At the PBE0-D3(BJ)//ωB97X-D3(BJ) level, gas-phase negative ion formation via e⁻ + SO2F → SO2 + F⁻ (remark: not checked against measurements) shows a thermochemical threshold energy at 0 K of -1.23 eV.

At the r2SCAN+rVV10//rev-vdW-DF2 level, adsorbed cyclo-C(CHCH3)CHCHCHCH on the (10-11) surface of ruthenium (remark: the same calculation in rev-vdW-DF2 missed its lab check on binding energies) shows a harmonic free energy of adsorption at 10 Pa (200 °C) of -3.07 eV, a harmonic free energy of adsorption at 10 Pa (300 °C) of -2.76 eV and a harmonic free energy of adsorption at 10 Pa (400 °C) of -2.46 eV.

According to r²SCAN, an O atom (bonded to 1 In, 1 Ga and 1 Zn; 2.77 Å from the defect) at an O vacancy holding one H (charge -1; as H on metal; the missing O was bonded to 1 Ga and 3 Zn; nearest metals Ga at 1.6 Å, Zn at 1.6 Å, Ga at 2.0 Å, Ga at 3.2 Å and Ga at 3.3 Å) in amorphous mixed oxide of indium, gallium and zinc in the atomic proportions 1:3:2 (remark: not checked against measurements; a learned potential made the glass; it may ionize in a larger cell; metals trap two of the electrons, and in HSE06 such forms are almost never as stable as charge +1; without the cell's charged background, about 0.2 eV higher per unit of positive charge; with the core hole its sign may differ) has an initial-state O 1s binding-energy shift (relative to its element's mean in the defect-free film) of -0.83 eV and an initial-state O 1s binding-energy shift (relative to the same atom without the defect) of -0.19 eV.

According to ωB97M-V//r2SCAN+rVV10 with a CCSD(T) cluster correction, the etch step (*O)2Si(OH)2 + H3PO4(g) → (*O)Si(OH)2(OPO(OH)2) + *OH (H3PO4 breaking the Si-O back bond; once the site has reacted with 1 H2O) on α-cristobalite SiO2(101) with a single-silanol density of 4.9 × 10^14 cm⁻² (1.63 nm² supercell) (remark: not checked against measurements) has an adsorption energy before reaction (negative if bound) of -1.44 eV and a reaction energy (from the separated reactants to the product) of -0.72 eV.

At the HSE level, Co(Si) in 4H-carborundum (at a hexagonal (h) Si lattice site, total spin moment 3 μB in the 0 charge state and 4 μB in the -1 charge state, a metastable rather than ground state in the 0 charge state) (remark: the spin is unsure; such energies were too low in their lab check) shows a vertical emission energy if radiative (electron capture at charge 0) of 2.00 eV, a vertical photoionization energy (electron release from charge -1) of 2.56 eV, a vertical emission energy if radiative (hole capture at charge -1) of 0.58 eV and a vertical photoionization energy (hole release from charge 0) of 1.14 eV.

According to r2SCAN+rVV10//rev-vdW-DF2, Mo(NH2)F6 adsorbed on Mo/N-terminated β-Mo2N(001) (remark: the same calculation in rev-vdW-DF2 missed its lab check; may include the slab's own magnetism) has a formation energy (against Mo(s), HF(g), NH3(g) and H2(g)) of -7.06 eV.

According to scalar-relativistic LDA, the S + Cs system (two neutral atoms in free space) (classical trajectories on the repulsive branch of the lowest potential curve found, at the stated c.m. energy) (remark: not checked against measurements) has a momentum-transfer cross section (at 100 eV) of 4.73 Å², a momentum-transfer cross section (at 300 eV) of 2.80 Å², a momentum-transfer cross section (at 1000 eV) of 1.37 Å² and a momentum-transfer cross section (at 3000 eV) of 0.654 Å².

At the r2SCAN molecular dynamics level, the recoil ejection of Br from the surface of clean Cu(111) + 4.6 Br/nm² (PKA: Br with 3 Br–Cu bonds to the surface, depth from topmost atom: 0.01 Å, E_PKA = 3.613 eV, direction: outward normal, cell: 0.66 nm², temperature: 0 K, one trajectory) shows a rise of the Br (at 17.54 fs) of 0.50 Å, a rise of the Br (at 38.74 fs) of 1.04 Å, a rise of the Br (at 64.41 fs) of 1.57 Å, a rise of the Br (at 90.59 fs) of 2.01 Å and a rise of the Br (at 126.33 fs) of 2.50 Å.

At the r2SCAN+rVV10 level, bare TiN(100) following chlorine adsorption, 5.6 × 10¹⁴ cm⁻² Cl added (0.71 nm² supercell) (remark: from a provisional projection) shows a mean ICOHP of the intact back bonds to N before the modification (surface Ti bonded to 1 Cl of the added atoms) of -3.52 eV and a mean ICOHP of the intact back bonds to N after the modification (surface Ti bonded to 1 Cl of the added atoms) of -3.02 eV.

At the r2SCAN+rVV10 level, the band of the symmetric C-H stretch of CH3 bonded to Si (2 modes per cell) at the reacting site after the step N-H* + SiMe2(NMe2)2 → N-SiMe2(NMe2)* + HNMe2 on β-Si3N4(0001) with 6.0 NH2 and 6.0 NH per nm² (1.5 nm² cell) (remark: the product may have lower forms) shows a mean length of the stretching bonds of 1.095 Å and a Cartesian force constant between the bond's two atoms (along the bond) of 29.8 eV/Å².

At the PBE0-D3(BJ)//ωB97X-D3(BJ) level, the pre-reaction adduct for gas-phase formation of Hf(NH2)I3 and SiI(NH2)3 from HfI4 and Si(NH2)4 (singlet; second reactant: a molecular model of an amino group; surface modeled: silicon nitride) (remark: not checked against measurements) shows an enthalpy at 298 K relative to the separated reactants of -162.6 kJ/mol.

At the HSE06 on r2SCAN geometries level, an In atom (with a share of the trapped electrons; neighbours O at 2.25, 2.26, 2.31, 2.33 and 2.50 Å; nearest metal Zn at 3.04 Å; 2.6 Å from the defect) at interstitial H (charge -1; as a hydroxyl; nearest metals In at 2.6 Å, Zn at 2.6 Å, In at 2.6 Å, Zn at 2.7 Å and In at 2.9 Å) in amorphous oxide of In and Zn in the atomic ratio 1:1 (remark: such values missed their lab check, which had only other elements; a learned potential made the glass; it may ionize in a larger cell; metals trap two of the electrons, and in HSE06 such forms are almost never as stable as charge +1) shows a quadrupole coupling C_Q of ¹¹⁵In of -177 MHz and a field-gradient asymmetry η of 0.79.

According to r2SCAN-D4/SMD//B3LYP-D4 with no outer waters, the aqueous conversion of [ZrCl(OH)(H2O)6]²⁺ (dodecahedral, singlet) to [ZrCl(OH)(H2O)5]²⁺ (pentagonal bipyramidal, singlet) (water in the balanced reaction taken as liquid) (remark: not checked against measurements) has a standard Gibbs energy change at 25 °C of -3.2 kJ/mol.

According to r2SCAN+rVV10, a 3-layer stack of BN in Ab Bc Ca stacking (sites lettered from the bottom, anions in capitals, doped by two symmetric gates, carriers at 300 K, atoms held fixed) (remark: not checked against measurements; rough if the carriers fill a light pocket) has a Fermi level minus the valence band maximum with 3×10¹³ holes per cm² of 2 meV, a Fermi level minus the valence band maximum with 1×10¹³ holes per cm² of 29 meV and a Fermi level minus the valence band maximum with 0.3×10¹³ holes per cm² of 56 meV.

According to r2SCAN-D4/SMD//B3LYP-D4, the aqueous cleavage of the Si-Si bond of Si(OSiH3)(SiH3)(OH)-SiH3 (a cluster model of silicon with oxygen) by F⁻ (3 further explicit waters, etchant at 1 mol/L, associative path) (remark: this method missed its lab check; the change with temperature is unreliable) has a log10 of the Eyring rate per bond in s⁻¹ (80 °C, 1 mol/L of etchant) of 4.4.

According to r²SCAN, an O atom (bonded to 2 In, 1 Ga and 1 Zn; 3.27 Å from the defect) at an O vacancy holding one H (charge +1; as H on metal; the missing O was bonded to 1 In, 1 Ga and 1 Zn; nearest metals In at 1.7 Å, Ga at 2.1 Å, Zn at 2.2 Å, Zn at 2.8 Å and Ga at 3.0 Å) in a-InGaZnO4 (cooling rate 3 K/ps) (remark: not checked against measurements; a learned potential made the glass; without the cell's charged background, about 0.2 eV higher per unit of positive charge; with the core hole its sign may differ) has an initial-state O 1s binding-energy shift (relative to its element's mean in the defect-free film) of 0.11 eV and an initial-state O 1s binding-energy shift (relative to the same atom without the defect) of -0.27 eV.